Calculated properties

## Y2Cr2Ge2C (C2/m, no. 12)
DFT-r2SCAN results
volume: 17.4 Å³/atom